First-principles data

r²SCAN+rVV10 run on monoclinic CsCu2VTe4 (C2) finished: magnetic moment = 0.00 μB/atom
GGA-PBEsol run on cubic NaPbPt6O8 (Pm-3) finished: magnetic moment = 0.00 μB/atom
r²SCAN+rVV10 run on cubic SrY3Te4 (Pm-3m) finished: magnetic moment = 0.00 μB/atom
r²SCAN+rVV10 run on monoclinic As2O2S (Pc) finished: magnetic moment = 0.00 μB/atom
r2SCAN meta-GGA run on monoclinic SmLuO2(O2) (Cm) (remark: 4f moments left out) finished: magnetic moment = 0.00 μB/atom
r²SCAN+rVV10 run on Cs6TaVTe8 (Pmn21) finished: magnetic moment = 0.00 μB/atom
r2SCAN meta-GGA run on rhombohedral PbTi2SnO6 (R3m) finished: magnetic moment = 0.00 μB/atom
r2SCAN meta-GGA run on CsSrLaNi6P6 (P4/nmm) finished: magnetic moment = 0.00 μB/atom